Simulation summary

| Compound | Symmetry | Case | Theory | Remark | Result |
|---|---|---|---|---|---|
| Cu3Ir4O12 | Im-3 | point defect Rh_Ir, 1 in 8 | optB88-vdW | doubtful | total magnetic moment per cell 0.054 Bohr magnetons |
| Fe2Ni5Pd | I4/mmm | - | PBEsol | - | ρ_calc 9.443 g/cm3; nearest-neighbor distance averaged over all atoms 2.512 Å; lattice parameter a 5.042 Å; unit-cell edge length c 7.079 Å; mean bond length at the Ni site for 12-fold coordination 2.515 Å; mean bond length at the Pd site for 12-fold coordination 2.515 Å |
| CdCu2S2Se2Si | Fmm2 | (110) surface plane, 5.5 Å film | HSE06 | - | ionization energy 6.5 eV |
| Nb2S8SnZr | P3m1 | point defect Al_Sn, 1 in 4 | rev-vdW-DF2 | - | density of states within about 0.4 eV of the Fermi energy 0.435 states/eV per atom |
| CuHfInPd | F-43m | (110) surface plane, 9.1 Å film | TM | doubtful: it includes the strain energy of another functional's geometry | E_surf 1.9 J/m^2 |
| CaFe2SiP | I4mm | - | PET-OMat-S (machine-learned potential) | - | enthalpy of formation -0.7 eV atom⁻¹ |
| As2LaRh5Sr | P4/mmm | point defect Gd_La, 1 in 4 | PBEsol | - | substitution energy E_sub -0.4 eV |
| AsPdRh | - | slab cut parallel to the (10-10) plane, about 11 Å thick (on the ordered crystal's own axes), with Pt for the outermost Pd | HSE06 | - | calculated energy band gap 0.0 eV |
| Cu4RhTi | F-43m | neutral point defect v_Rh, 24-atom cell, from the pure elements | r²SCAN | - | formation energy E_f 2.6 eV |
| Y5Zn | P4/mmm | (101) surface plane, 10.2 Å film | r²SCAN | doubtful: it includes the strain energy of another functional's geometry | E_surf 1.2 J/m^2 |
| AuLa8Zn2 | C2/m | (100) surface plane, 9.0 Å film | r2SCAN+D3(BJ) | - | E_surf 1.1 J/m^2 |
| BaBiO6Pt | P312 | neutral point defect Bi_i, 27-atom cell, from the pure elements | PBEsol | - | formation energy E_f -2.8 eV |
| Ge3Mg5O12Zn | P1 | - | SevenNet-l3i5 (machine-learned potential) | - | bulk elastic modulus 99 GPa |
| BiLa6Se5 | C2/m | point defect S_Se (site 1 of 3), 1 in 15 | r²SCAN | - | substitution energy E_sub -0.3 eV |
| AlInN3Sc | C2/c | neutral point defect Al_In, 36-atom cell, from the pure elements | PBEsol | - | formation energy E_f -2.8 eV |
| CaNiO8Sc4 | R3m | point defect N_O (next to 1 Ni and 3 Sc), 1 in 16 | r²SCAN | - | total magnetic moment per cell 3 Bohr magnetons; maximum spin magnetic moment on a single atom 1.645 Bohr magnetons |
| Cl2HgO2PbSn | Cm | - | DD-r2SCANH | - | calculated energy band gap 3.3 eV |
| As2HfMnO8 | I-4m2 | neutral point defect Mn_As (site 2 of 2), 36-atom cell, from the pure elements | r²SCAN | not the ground state | formation energy E_f -0.5 eV |
| PbPdO2 (lead palladium oxide) | Imma | point defect Ag_Pd, 1 in 8 | r2SCAN+rVV10 | - | density of states within about 0.4 eV of the Fermi energy 0.210 states/eV per atom |
| Cd3Se2Te2Zn | C2 | - | optB88-vdW | - | effective mass of electrons 0.06 mₑ |
| CrRu3 | P-6m2 | (11-20) surface plane, 6.7 Å film | SevenNet-l3i5 (machine-learned potential) | - | E_surf 2.5 J/m^2 |
| TaP (tantalum phosphide) | I4_1md | neutral point defect Ta_i, 36-atom cell, Ta-rich | PBEsol | - | formation energy E_f 6.5 eV |
| CoCr3Nb2 | R-3m | point defect Fe_Co, 1 in 4 | GAM | doubtful: it includes the strain energy of another functional's geometry | substitution energy E_sub -0.7 eV |
| Ga2InSb3 | Cmc2_1 | (110) surface plane, 8.6 Å film | vdW-DF-cx | - | E_vac − E_CBM 3.6 eV |